Computed values

HSE06 on r2SCAN geometries gives a Zn atom (neighbours O at 1.84, 1.90 and 1.96 Å; nearest metal In at 2.83 Å; 2.94 Å from the defect) at an O vacancy (charge +2; the missing O was bonded to 1 In, 1 Ga and 1 Zn; nearest metals In at 2.6 Å, Zn at 2.9 Å and Zn at 3.4 Å) in amorphous InGaZnO4 with a low mass density of 5.24 g cm⁻³ (remark: such values missed their lab check; a learned potential made the glass; includes a lasting rearrangement of the glass) an electric quadrupole interaction constant C_Q(⁶⁷Zn) of 50.1 MHz and a η (EFG) of 0.60.
transition-state theory on optB88-vdW//r2SCAN+rVV10 gives the reaction O-H* + Si2Cl6 → O-Si(SiCl3)Cl2* + HCl at a full inhibitor layer of (dimethylamino)trimethylsilane (bound by SiMe3(NMe2) + H* → SiC3H9* + C2H7N; 2.8 per nm²), less one molecule per cell, on a-SiO2 slab with 4.1 surface OH per nm² (1.45 nm² cell, gas at 10 Pa) (remark: not checked against measurements; one patch of a glass that a learned potential made; the slab has a lower form; with estimated vibrations) a log10 of net reaction events per site per second at 250 °C, disregarding competing reactions of -6.0, a log10 of net reaction events per site per second at 400 °C, disregarding competing reactions of -4.9 and a log10 of net reaction events per site per second at 550 °C, disregarding competing reactions of -4.3.
HSE06 predicts that magnesium incorporated on the scandium sublattice in ScAl7N8 (scandium aluminum nitride) in #8 (an ordered alloy) (remark: the host's gap may be too narrow; not checked against measurements) has an acceptor level (0/-) above E_v of 0.85 eV and an acceptor level (0/-) below E_c of 4.52 eV.
rev-vdW-DF2 gives TiHBr3 on Al-terminated γ-TiAl(110) (remark: this method missed its lab check) an energy of formation from Ti(s), HBr(g) and H2(g) of -6.09 eV.
transition-state theory on optB88-vdW//r2SCAN+rVV10 predicts that the reaction [C2H5O]* + Ru(EtCp)2 → EtCp* + [C2H5O]Ru(EtCp) (Ru(EtCp)2 = bis(ethylcyclopentadienyl)ruthenium) at a full inhibitor layer of ethanol (bound by EtOH + OH* → C2H5O* + H2O; 5.9 per nm²) on amorphous HfO2 with 6.7 OH per nm² (1.19 nm² cell, gas at 10 Pa) (remark: not checked against measurements; an inhibitor lifts off the surface, over an unknown barrier; from a constrained structure, not a true saddle; one patch of a glass that a learned potential made; the final products' energy is unknown; with estimated vibrations) has a log10 of net reaction events per site per second at 150 °C, disregarding competing reactions of -47.3, a log10 of net reaction events per site per second at 250 °C, disregarding competing reactions of -38.6 and a log10 of net reaction events per site per second at 350 °C, disregarding competing reactions of -32.7.
r2SCAN+rVV10 predicts that a single Cu adatom on one layer of pseudomorphic Pd on Ru(0001) (remark: the added element's arrangement is assumed) has an adatom–Pd bond length (shortest) at the most stable site of 2.47 Å, an adatom z coordinate at its ground-state site, with the clean surface's topmost atom at z = 0 of 1.90 Å, a Bader charge at the preferred adsorption site of 0.22 e, an unsigned Hirshfeld spin moment of the adatom in its ground-state adsorption site of 0.00 μB and a hcp-site energy referenced to the fcc site of 0.003 eV.
CCSD(T)//ωB97X-D3(BJ) gives the gas-phase dissociative electron attachment e⁻ + PhOMe → OPh + CH3⁻ (parent molecule: anisole) (remark: not checked against measurements) a thermodynamic threshold energy at 0 K of 2.70 eV.
r2SCAN predicts that an O atom (bonded to 1 In and 2 Ga; 3.82 Å from the defect) at interstitial H (charge +1; as a hydroxyl; nearest metals Ga at 2.4 Å, Ga at 2.5 Å, Ga at 2.5 Å, Ga at 2.7 Å and In at 3.2 Å) in amorphous phase of In-Ga-Zn-O with 1:3:2 cation stoichiometry (remark: such values missed their lab check; a learned potential made the glass) has an oxygen-17 quadrupolar coupling C_Q of 5.07 MHz and a η (EFG) of 0.33.
ωB97X-D3(BJ) gives the reactant complex (RC) for the abstraction GeCl2(g) + H(g) → GeCl(g) + HCl(g) (doublet) an entropy relative to the separated reactants at 298 K and 1 bar of -99.6 J/(mol K), a germanium–hydrogen interatomic distance for the additional bond joining the reactants of 1.55 Å, a Ge-H Mayer bond order (extra bond between the reactants) of 0.90, a Hirshfeld group charge Q of the atoms originating from the first reactant of 0.03 e and a net spin population (α − β) on the first reactant moiety of 0.89.
CCSD(T)//PBE0-D3(BJ) gives the gas-phase reaction GaF2(OH) → GaF2 + OH (remark: not checked against measurements) a bond dissociation enthalpy at 298 K of 424.1 kJ/mol.
ωB97M-V/SMD//B3LYP-D4 gives the second transition state in the aqueous cleavage of the Si-O bond of Si(OSiH3)(OH)2-OSiH3 (a cluster model of SiO2) by HF with acetic acid (3 further explicit waters, etchant at 1 mol/L, its parts already together, associative path; at this point: H transfer) a WBI of the Si–O bond to the leaving group of 0.43, an intrinsic atomic orbital (IAO) charge on the Si center of 1.91 e and an IAO charge on the leaving O of -0.89 e.
ωB97M-V//ωB97X-D3(BJ) gives the gas-phase dissociative ionization e⁻ + SiEtCl2 → SiCl2 + C2H5⁺ + 2 e⁻ (remark: not checked against measurements) a thermodynamic threshold energy at 0 K of 9.75 eV.
B3LYP-D4/C-PCM gives the second transition state in the aqueous cleavage of the Si-N bond of Si(NH2)3-N(CH3)SiH3 (a cluster model of SiCN) by HF (3 further explicit waters, etchant at 1 mol/L, associative path; at this point: H transfer) a d(Si–N) for the bond to the leaving group of 1.851 Å and an imaginary frequency (absolute value) of 465 cm-1.
r2SCAN+rVV10 predicts that Hf(NEt2)4 adsorbed on Si(100)-(2×1), with one H on each dimer atom (coverage 0.42 per nm², intact) (remark: not checked against measurements) has an adsorption energy E_ads (negative = exothermic) of -0.77 eV.
rev-vdW-DF2 gives CH3CH2CH3 adsorbed on Si-terminated CoSi2(111) (remark: this method missed its lab check on binding energies) an adsorption Gibbs free energy ΔG_ads(T, p) at T = 200 °C and p = 10 Pa, harmonic approximation of 0.79 eV, an adsorption Gibbs free energy ΔG_ads(T, p) at T = 300 °C and p = 10 Pa, harmonic approximation of 1.00 eV and an adsorption Gibbs free energy ΔG_ads(T, p) at T = 400 °C and p = 10 Pa, harmonic approximation of 1.21 eV.
transition-state theory on r2SCAN+rVV10 predicts that one Au adatom at the triangular-microfaceted B step of the Cu(111) surface (remark: this method missed its lab check on barriers) has a single-path hop rate of a step-attached adatom along the step foot at 25 °C of 43000 s⁻¹, a single-path hop rate of a step-attached adatom along the step foot at 100 °C of 1.4e+06 s⁻¹, a single-path hop rate of a step-attached adatom along the step foot at 250 °C of 7.6e+07 s⁻¹ and a single-path hop rate of a step-attached adatom along the step foot at 400 °C of 6.9e+08 s⁻¹.
r2SCAN molecular dynamics predicts that a primary knock-on aluminum atom in Al2O3 (aluminum oxide) (corundum structure, bonded to 6 O, 190-atom cell at 0 K, kicked along [1 -0.81 -0.19 -0.49], 39° from pointing at a bonded neighbour, on a line that passes 0.7 Å from the Al atom 3.1 Å ahead, one trajectory after a recoil of 56.3 eV) has a PKA displacement magnitude Δr(t = 3.37 fs) of 0.67 Å, a PKA displacement magnitude Δr(t = 5.09 fs) of 0.98 Å, a PKA displacement magnitude Δr(t = 7.52 fs) of 1.40 Å, a PKA displacement magnitude Δr(t = 10.82 fs) of 1.92 Å, a PKA displacement magnitude Δr(t = 16.24 fs) of 2.53 Å and a PKA displacement magnitude Δr(t = 24.61 fs) of 2.87 Å.
DD-RSH-CAM gives the silver interstitial in monoclinic ZrO2 (remark: a further charge may be stable; a lower state may be missing; this method missed its lab check) a maximum stable charge state of 3 e and a q_min (lowest stable charge state) of -1 e.
r2SCAN+rVV10 predicts that rearranged hydroxylated h-La2O3(0001) (OH-terminated) + 5.0 adsorbed HCl/nm² (1.20 nm² cell) (remark: a rebuilt layer, which a real surface needn't reach) has a number of severed backbonds in the slab cell of 12.
r2SCAN+rVV10 gives the reaction Al(CH3)3(g) → Al(CH3)2* + CH3* (dissociative adsorption; Al(CH3)2 goes to the Al rest atom and CH3 to the Al adatom) at an adatom and the nearest rest atom (bare Al and bare Al) on 2×2 Al-adatom reconstruction of clean AlN(0001) (1.00 nm² cell) (remark: not checked against measurements) an energy change on forming the product from the separated reactants of -2.56 eV.
HSE06 gives ruthenium incorporated on the carbon sublattice in 4H-SiC in #186 (on the 2a site with 4 Si neighbours at a mean 1.89 Å) (remark: less sure for a partly filled d or f shell; the host's gap may be too narrow) a double donor level (2+/+) above E_v of 0.55 eV, a double donor level (2+/+) below E_c of 2.59 eV, a donor level (+/0) above E_v of 0.95 eV and a donor level (+/0) below E_c of 2.19 eV.
rev-vdW-DF2 gives the splitting of adsorbed CH2NH2 into adsorbed CHNH2 and one hydrogen adatom on the silicon-terminated (10-11) plane of hexagonal MoSi2 (remark: not checked against measurements; the surface itself rearranges) a surface reaction energy ΔE, each adsorbate in its own cell of 0.13 eV.
LAK on r2SCAN geometries gives an O atom (bonded to 3 In and 1 Zn; 3.26 Å from the defect) at interstitial H (charge -1; as a hydroxyl; nearest metals Zn at 2.1 Å, Zn at 2.3 Å, Ga at 2.3 Å, In at 2.7 Å and In at 3.0 Å) in amorphous phase of In-Ga-Zn-O with 2:1:1 cation stoichiometry (remark: such values missed their lab check; a learned potential made the glass; it may ionize in a larger cell; metals trap two of the electrons, and in HSE06 such forms are almost never as stable as charge +1) an oxygen-17 quadrupolar coupling C_Q of 3.50 MHz.
HSE06 predicts that titanium incorporated on the gallium sublattice in GaN (gallium nitride) (charge 0, spin 1/2, about Cs symmetry, nucleus: Ti with 4 N at 1.99 to 2.04 Å, part of the defect and with the most spin) (remark: transition-metal guests' couplings missed their lab check; the orbital term is left out, and may be large) has an axial component of the ⁴⁷Ti hyperfine tensor, (A∥ − a_iso)/2 of 16.3 MHz.